DFT results

Q: What does PET-MAD-S 1.6 (machine-learned potential) give for the Ca-Pd-Au compound Ca3Pd2Au in P4/mmm?
A: The cell volume per atom is 22.2 Å^3/atom.

Q: What does DFT-LDA give for SnPtS4 in C2/m?
A: The cell volume per atom is 19.7 Å^3/atom.

Q: What does r2SCAN meta-GGA give for the Ta-Mo compound TaMo7 in R-3m?
A: The cell volume per atom is 15.9 Å^3/atom.

Q: What does PET-OMAD-S (machine-learned potential) give for the Zr-Ru-Zn compound Zr3RuZn2 in P4/mmm?
A: The cell volume per atom is 17.5 Å^3/atom.

Q: What does DFT (PBEsol) give for indium gallium aluminum phosphide (InGa2Al3P6) in R3?
A: The cell volume per atom is 21.1 Å^3/atom.

Task: estimate the HISS result for N2 Pb1 Si1 Ti4 in P2/m.
Answer: cell volume per atom 13.5 Å^3/atom

Q: What does SCAN give for Ba2 O9 Pb1 Sr1 Zr2 in P-3m1?
A: The cell volume per atom is 14.9 Å^3/atom.

Q: What does PET-OMAD-S+D3(BJ) (machine-learned potential) give for cadmium magnesium zinc telluride (Cd2MgZnTe4) in Amm2?
A: The cell volume per atom is 31.1 Å^3/atom.

Task: estimate the DFT (PBEsol) result for yttrium nickel indium germanide (Y2Ni3InGe4) in P-4m2.
Answer: cell volume per atom 16.8 Å^3/atom

Q: What does SevenNet-0 (machine-learned potential) give for the La-Al-Sn compound La3Al4Sn2 in C2/m?
A: The cell volume per atom is 26.4 Å^3/atom.

Task: estimate the rVV10 result for Mo2 S1 Se2 Te1 in Cm.
Answer: cell volume per atom 22.1 Å^3/atom

Q: What does SevenNet-0 (machine-learned potential) give for the Fe-Co-Al compound FeCoAl2 in Fm-3m?
A: The cell volume per atom is 11.7 Å^3/atom.